Simulation summary

titanium aluminum nitride TiAlN2 (space group P4/nmm)
functional: TPSS
atomic volume: 9.0 A^3/atom

rock-salt CaSe (space group Fm-3m), -2% biaxial strain in the (001) plane
functional: PET-MAD-S 1.6 (machine-learned potential)
atomic volume: 25.4 A^3/atom